First-principles data

Calculations on a (11$\bar{2}$0) slab of BaCaAs$_{2}$ in P$\bar{6}$m2 (film thickness 11.8 Å) with LDA yield a work function Φ of 3.01 eV. Calculations on NaLa2TlSeS3 in Pm with LDA (remark: doubtful: it includes the strain energy of another functional's geometry) yield a NaLa$_{2}$TlSe$_{4}$–NaLa$_{2}$TlS$_{4}$ mixing energy (P2/m endmembers as reference) of 3.822 meV atom⁻¹. With HSE06, we obtain for a (001) slab of Ca$_{2}$LaCu$_{4}$Ga$_{2}$ in C2/m (film thickness 16.1 Å) (remark: doubtful) a mean density of states in a window of roughly ±0.2 eV centred on E$_{F}$ of 0.472 states/eV per atom. With r²SCAN+SOC, we obtain for a (100) slab of CaIn$_{3}$Bi$_{2}$ in C2/c (film thickness 10.6 Å) a work function Φ of 4.12 eV. Calculations on Mg6AgAl in I4/mmm with HSEsol yield a calculated energy band gap of 0.00 eV. With HSE06, we obtain for the Ni$_{\mathrm{Cu}}$ defect in LaYPdCu in F$\bar{4}$3m (1 out of 8) a mean density of states in a window of roughly ±0.4 eV centred on E$_{F}$ of 0.590 states/eV per atom. Calculations on Li$_{2}$NbVSe$_{4}$ in P$\bar{6}$m2 with PBEsol yield a Debye temperature from elastic constants of 379.1 K. Calculations on In6GaBi in P4/mmm with PBEsol yield a mean density of states in a window of roughly ±0.4 eV centred on E$_{F}$ of 0.451 states/eV per atom. Calculations on SrPtAl$_{2}$Si in I4mm with PBEsol yield a calculated energy band gap of 0.00 eV. Calculations on Mg$_{2}$RhAl$_{3}$ in R$\bar{3}$m with MS-PBEl yield a mean density of states in a window of roughly ±0.4 eV centred on E$_{F}$ of 0.346 states/eV per atom. Calculations on the (100) surface of AuAg5Zn6 in C2/m (13.5 Å film) with HSE06 yield a calculated energy band gap of 0.00 eV. Calculations on a (10$\bar{1}$1) slab of MgAg$_{3}$Ga$_{3}$ in R$\bar{3}$ (film thickness 12.2 Å) with HSE06 yield a mean density of states in a window of roughly ±0.2 eV centred on E$_{F}$ of 0.284 states/eV per atom. With PBEsol, we obtain for a slab cut parallel to the (101) plane of Zr$_{4}$GaSi (approximately 8 Å thick, indexed in the ordered unit cell, with Cd on the outermost Ga sites) a nearest-neighbor distance averaged over all atoms of 2.743 angstrom, a z$_{max}$ − z$_{min}$ of the atomic positions of 7.118 angstrom and a nearest-neighbour separation between a substitutional atom and the host film of 2.962 angstrom. With OFR2, we obtain for Sc$_{4}$Te$_{5}$Se in C2 a harmonic average of the effective mass of holes over crystal directions of 0.221 mₑ. Calculations on a neutral N interstitial in AgIn2 in Fm-3m (24-atom cell, In-rich) with PBEsol (remark: doubtful) yield a formation enthalpy of 2.44 eV. With r²SCAN, we obtain for Na$_{2}$LiSc$_{6}$Nb$_{3}$N$_{12}$ in Fmm2 a formation energy of -1.58 eV per atom. With HSE06+D3(BJ), we obtain for a 2D form of ZrVSnSe$_{6}$ in Cm (1-layer) (remark: doubtful) a degree of spin polarisation around E$_{F}$ of 44.61 %. With PBEsol, we obtain for the (110) surface of Sr2Ca2Mg in I4/mmm (11.7 Å film) a surface energy of 0.48 J m-2. Calculations on the Au$_{\mathrm{Pd}}$ defect (next to 3 Ge and 9 Pd) in Pd$_{25}$Ge$_{9}$ in P$\bar{3}$ (1 out of 25) with r²SCAN+D3(BJ) yield a mean density of states in a window of roughly ±0.4 eV centred on E$_{F}$ of 0.396 states/eV per atom. Calculations on Se substituting for O in Cs3PtO4 in I4/mmm (1 in 16) with BEEF-vdW yield a mean density of states in a window of roughly ±0.4 eV centred on E$_{F}$ of 0.983 states/eV per atom. Calculations on a (11$\bar{2}$0) slab of CsReCl$_{6}$ in R$\bar{3}$ (film thickness 14.0 Å) with PBEsol yield a surface energy of 0.05 J m-2. Calculations on the (001) surface of LaTiO3 in C2/m (11.7 Å film) with HISS+SOC (remark: doubtful: it includes the strain energy of another functional's geometry) yield a surface energy of 1.57 J m-2. With SCAN+rVV10, we obtain for CdCN$_{2}$ in C2/m a calculated energy band gap of 2.68 eV. With WC, we obtain for a slab cut parallel to the (100) plane of Pd$_{2}$Au$_{2}$Bi (approximately 14 Å thick, indexed in the ordered unit cell, with Ag on the outermost Au sites) a work function Φ of 4.38 eV.